Calculated properties

Crystal & Symmetry & System & Functional & Scalar surface stress ½ Tr f (positive if tensile) [N/m] \\
\hline
C$_2$Eu & #139 & (001) surface plane, outermost layer C, subsurface Eu & r2SCAN & 0.7 \\